Simulation summary

bare Al(111) slab, Cl atom (in Cl3Mo; bonded to Mo, and to Al of the surface; one of 3 alike) of the adsorbed product of the step MoCl4* → MoCl3* + Cl* (earlier: MoCl5 dissociates at its bond to Cl), at a coverage of 0.91/nm² by RPBE ΔSCF on r²SCAN+rVV10 geometries (remark: its lab check passed, but had no case like this; the product may have lower forms) => Cl 2p3/2 core-level binding energy (CLBE, Fermi-level reference, aligned to one measured peak) 198.76 eV
gallium phosphide, Au substituting for Ga, total magnetic moment 1 μB for q = -1 and 0 μB for q = -2 by HISS => ΔQ (-1/-2) 2.07 amu^½ Å, ΔR_max between charge states -1 and -2 0.08 Å
the reaction MoO2Br2* → MoO2Br* + Br* on Mo(110) precovered with 3.6 C2H5 per nm², 1.12 nm² cell by RPBE//rev-vdW-DF2 (remark: the layer rearranges into a higher form than its reference, and a lower one may exist; the barrier may be too high, as the path starts above the reactants' lowest state; the saddle has no imaginary mode on a rigid slab) => activation barrier relative to the adsorbed reactant 0.83 eV
bare Ru(0001), reaction Ru(EtCp)(NC4H4) → C11H12NRu* + H* (by C-H scission; Ru(EtCp)(NC4H4) = (ethylcyclopentadienyl)(pyrrolyl)ruthenium) at a full inhibitor layer of butanethiol (bound by BuSH → C4H9S* + ½ H2; 5.7 per nm²), less one molecule per cell,, 1.57 nm² cell by rev-vdW-DF2//r²SCAN+rVV10 (remark: not checked against measurements) => energy change of reaction from isolated reactants to adsorbed products 0.00 eV
fluorinated m-HfO2(-111) with 18.3 F/nm², ligand transfer F* + BCl3 → Cl* + BFCl2, which hands Cl to a top Hf atom (originally bonded to 5 F and 3 O), 1.31 nm² surface cell by ωB97M-V//r²SCAN+rVV10 (remark: r2SCAN+rVV10 missed its lab check on barriers; a lower path may exist; a surface atom is also pulled from its site; the product has a lower form; the starting site has a lower form; the surface is metastable, as it has a lower form) => overall barrier including desorption (largest rise from any state to a later one) 1.02 eV
Si dangling bond (Si_3≡Si•) with added H near the Al2O3/Si(001) interface, 0.6 Å from the bottom Al2O3/Si(001) interface (interface 2), on the Si side by r²SCAN (remark: one site in one model; a lower structure may be missing; the same calculation in HSE06 missed its lab check) => energy required to remove the H atom to a free neutral atom at fixed defect charge 0 3.49 eV, binding energy Eb with respect to a free H atom (EF at the Si VBM, Eb > 0 if bound) 3.49 eV, energy required to remove H as a free atom with EF at the center of the Si bandgap 3.49 eV, energy required to remove H as a free atom with EF at the bottom of the Si conduction band 3.23 eV
4H-silicon carbide, pair made of N substituting for C and a Si vacancy, 4H host, complex of charge -3 spanning the Si site (4 C atoms 1.88–1.89 Å away) and the C site (4 Si atoms 1.88–1.90 Å away) by r²SCAN (remark: such values missed their lab check) => initial-state C 1s ΔBE referenced to the defect-free host (1 atom, distance to defect center 2.6 Å, algebraic minimum over 2 nonequivalent sites at that distance) -2.87 eV, initial-state C 1s core-level binding energy shift relative to the pristine crystal for an atom 2.6 Å from the defect center (higher value of 2 inequivalent site types at that distance) -2.70 eV, initial-state C 1s BE shift vs. pristine bulk (one atom, 2.7 Å from defect center) -2.85 eV, initial-state C 1s core-level binding-energy shift relative to the perfect crystal, averaged over 2 atoms 3.6 Å from the defect center -0.85 eV, initial-state C 1s core-level binding-energy shift relative to the perfect crystal, averaged over 2 atoms 3.8 Å from the defect center -0.95 eV
amorphous InGaZnO4, O atom (bonded to 1 In and 2 Ga; 3.06 Å from the defect) at interstitial H (charge -1; as H on metal; nearest metals Ga at 1.9 Å, In at 1.9 Å, Ga at 3.2 Å, Ga at 3.2 Å and Ga at 3.4 Å) by HSE06 on r²SCAN geometries (remark: such values missed their lab check; a learned potential made the glass; usually not the lowest form at this charge; includes a lasting rearrangement of the glass) => ¹⁷O quadrupolar coupling constant C_Q 5.18 MHz
adsorbed TaI5 on bare Cu(111), non-dissociative adsorption, θ = 1.14 nm⁻² by rev-vdW-DF2 => d_min(Ta_ads-Cu_surf) 2.56 Å
cyclo[CH2CH2CH2CH2CH]* → cyclo[CH2CH2CH2CHCH]* + H* on Si/Ti-terminated Ti5Si3(0001) by rev-vdW-DF2 (remark: not checked against measurements; the program warned about an electronic state) => reaction energy E_rxn, non-interacting separate adsorbates -0.69 eV
hydroxylated α-cristobalite SiO2(101) (single silanols, 4.9 OH/nm²), C atom (in C2H6NSi; bonded to 3 H and N) of the adsorbed product of the step O-SiH(NMe2)2* → O-SiH(NMeCH2)* + HNMe2 (earlier: SiH(NMe2)3 binds at O-H and loses NMe2 as HNMe2), at a coverage of 0.61/nm² by HSE06 ΔSCF on r²SCAN+rVV10 geometries (remark: its lab check passed, but had no case like this; the product may have lower forms) => EB(C 1s) (adsorbate-free surface E_vac = 0, calibrated to one experimental line) 291.41 eV
single gas-phase pair of neutral Mo and Ir atoms, CM-frame energies, classical scattering off the repulsive wall of the lowest electronic state found by scalar-relativistic PBE0 (remark: not checked against measurements) => transport cross-section σtr at E = 100 eV 4.81 Å², transport cross-section σtr at E = 300 eV 3.29 Å², transport cross-section σtr at E = 1000 eV 1.97 Å², transport cross-section σtr at E = 3000 eV 1.11 Å²
gas-phase reaction AlHF2 → AlHF + F by PBE0-D3(BJ) (remark: not checked against measurements) => reaction enthalpy at 298 K 631.4 kJ/mol, ΔrS(298 K, 1 bar) 140 J/(mol K)
dissociative attachment of a free electron to NiPr (gas phase, products (CH3)2CN⁻ and H), parent molecule: isopropylnitrene by CCSD(T)//ωB97X-D3(BJ) (remark: not checked against measurements) => thermochemical threshold Eth(0 K) 0.61 eV
single Mo atom on freestanding pristine monolayer 1H-WS2 by RPBE on r²SCAN+rVV10 geometries (remark: the same calculation in r2SCAN+rVV10 missed its lab check) => ETS (through-sheet penetration, free atom = 0) 2.92 eV
substrate-free ultrathin film of anatase-type TiO2 (parent space group I41/amd, (100) orientation, 8 cation layers), 2×1 slab, coverage of 7 H2O per 72 Å² on each face by PBEsol on r²SCAN+rVV10 geometries (remark: not checked against measurements; some molecules are loosely bound and turn easily; sensitive to the arrangement of H) => abs(E_vac(top face) − E_vac(bottom face)) 0.00 eV
wurtzite AlN alloyed with Lu at 16.7% of the cation sites, (0001) film, -3% biaxial strain, one Al40Lu8N48 SQS by r²SCAN+rVV10 => theoretical density 5.034 g/cm³, effective IR-active phonon frequency for E ⊥ c 659 cm^-1, effective polar phonon frequency for E ∥ c 593 cm^-1
Ba3Pb5 in Cmcm, r2SCAN structure, axes b < a < c by LAK + Boltzmann transport with a constant mean free path (remark: the same calculation in r2SCAN missed its lab check) => apparent Hall density at T = 295 K based on the magnitude of the average RH 4.14 ×10²² cm⁻³, μH(295 K) per nm of mean free path 0.390 cm² V⁻¹ s⁻¹
H-terminated Si(110) (one H per surface Si atom), etch step (*Si)(*SiH)2SiF + H2O(g) → (*SiH)2SiF(OH) + *SiH (H2O breaking the Si-Si back bond), 1.25 nm² surface cell by HSE06-D3(BJ)//r²SCAN+rVV10 with a ωB97M-V cluster correction (remark: r2SCAN+rVV10 missed its lab check on barriers; a higher saddle may lie on the way) => E(TS) − E(adsorbed reactants) 1.29 eV, E(TS) − E(separated reactants) 1.09 eV, reverse activation barrier 1.70 eV
a single Cu adatom on bare tetragonal W2N(001), of the β-Mo2N type by transition-state theory on r²SCAN+rVV10 with rev-vdW-DF2's prefactor (remark: this method missed its lab check on barriers; the program warned about an electronic state; the slab's magnetism may be an artefact; the surface is metastable, as it has a lower form) => hopping rate per path in the second easiest direction at 25 °C 1.2e-06 s⁻¹, hopping rate per path in the second easiest direction at 100 °C 0.0074 s⁻¹, hopping rate per path in the second easiest direction at 250 °C 160 s⁻¹, hopping rate per path in the second easiest direction at 400 °C 40000 s⁻¹
Cl transfer from adsorbed CH3Cl to the Ni/Si-terminated NiSi(010) surface (unit cell with b < a < c) to give CH3* and Cl* by rev-vdW-DF2 => C-Cl separation at the saddle point for the dissociating bond 2.40 Å, absolute value of the transition-state imaginary frequency, frozen slab 269 cm^-1, transition-state net Bader charge of the adsorbate -0.47 e, zero-point energy correction to the forward activation energy -0.12 eV
gas-phase dissociative attachment (e + In(SH)3 → SH + In(SH)2⁻) by r²SCAN-D4//ωB97X-D3(BJ) (remark: not checked against measurements) => thermochemical threshold Eth(0 K) 0.41 eV
H2 on Cl-precovered Rh(111) (7.0 Cl/nm²), surface cell area 1.01 nm² by RPBE//rev-vdW-DF2 (remark: a rough estimate, and no saddle) => E_pen through the adlayer (relative to the gas phase) 0.48 eV
Zn(C2H5)2 + CH3CH(CH3)OH → Zn(CH3CH(CH3)O)(C2H5) + C2H6 (protonolysis, gas phase) by r²SCAN-D4//ωB97X-D3(BJ) (remark: the same calculation in ωB97M-V missed its lab check on activation energies) => ΔH‡(298 K) relative to separated reactants on the singlet surface 40.3 kJ/mol
a 5-layer stack of WSe2 in AbA CaC AbA CaC AbA stacking, sites lettered from the bottom, anions in capitals by rev-vdW-DF2 with spin-orbit coupling (remark: not checked against measurements) => energy of the valence band top at the Gamma point measured from the vacuum level above -5.058 eV, VBM weight on layer 1 from the bottom 5 %, VBM weight on layer 2 from the bottom 25 %, VBM weight on layer 3 from the bottom 40 %, VBM weight on layer 4 from the bottom 25 %, VBM weight on layer 5 from the bottom 5 %
a rearranged form of bare β-Ga2O3(010), after adsorbing 5.1 HCl per nm², 1.37 nm² cell by rev-vdW-DF2//r²SCAN+rVV10 (remark: a rebuilt layer, which a real surface needn't reach) => vacuum potential energy step change from the unmodified surface, relative to the deep-slab potential -0.33 eV
reaction Ti(HN(CH3)2)(N(CH3)2)N* → Ti(N(CH3)2)N* + HN(CH3)2* on N/Ti-terminated TiN(100) by harmonic transition-state theory on optB88-vdW//rev-vdW-DF2 (remark: the same calculation in rev-vdW-DF2 missed its lab check on barriers) => log10 kf(200 °C) in s⁻¹ 2.0, log10 kf(300 °C) in s⁻¹ 3.9, log10 kf(400 °C) in s⁻¹ 5.2, log10 of the backward rate constant in site⁻¹ s⁻¹ at 300 °C and unit coverages 8.9
a-Al2O3 slab with 7.2 surface OH per nm², H2O adsorbed on a full inhibitor layer of butylphosphonic acid (bound by BuPO3H2 + OH* → PC4H10O3* + H2O; 5.4 per nm²), 1.11 nm² supercell by transition-state theory on r²SCAN+rVV10 (remark: this method missed its lab check on layers' densities and losses; one patch of a glass that a learned potential made; the reference surface relaxed to a lower form; the slab has a lower form) => Arrhenius activation energy of molecular desorption at 250 °C 0.40 eV, log10(ν_des / s⁻¹) for desorption of the intact molecule at 250 °C 15.8, log10 k_des (k_des in s⁻¹) for desorption of the intact molecule at 150 °C 11.1, log10 k_des (k_des in s⁻¹) for desorption of the intact molecule at 250 °C 12.0, log10 k_des (k_des in s⁻¹) for desorption of the intact molecule at 350 °C 12.6, log10 k_des (k_des in s⁻¹) for desorption of the intact molecule at 450 °C 13.0
reaction ZrCpCl* → ZrCl* + (Cp)* on Si-terminated ZrSi2(021) (axes c < a < b) by RPBE//rev-vdW-DF2 (remark: DFT didn't follow the whole path) => activation barrier relative to the adsorbed reactant 1.67 eV
In-Ga-Zn oxide (amorphous, 10:1:1 metal atomic ratio), O vacancy (charge +1; the missing O was bonded to 3 In; nearest metals In at 1.7 Å, In at 2.2 Å, In at 2.3 Å, In at 3.2 Å and In at 3.6 Å) by HSE06 (remark: not checked against measurements; a learned potential made the glass) => energy of charge state q minus the mean energy of states q−1 and q+1 (q is never stable when positive) 0.45 eV
Al(N(CH3)2) adsorbed on Al/Ir-terminated IrAl(110) by rev-vdW-DF2 => d_min(Al–Ir), adsorbate Al to surface Ir 2.46 Å, minimum Al-Al bond length between adsorbate and surface 2.88 Å, aluminum–nitrogen bond length in the adsorbate 1.78 Å, carbon–nitrogen bond length in the adsorbate 1.45 Å
NH3 + Ge(OH)2(SiH3)2 → Ge(OH)2(NH2)(SiH3) + SiH4 (in water), in pure water, 1 M undissociated molecules, continuum solvation only by LC-ωPBE-D3(BJ)/SMD//B3LYP-D4 (remark: checked against only a few measurements) => reaction Gibbs energy ΔrG at 25 °C -7.4 kJ/mol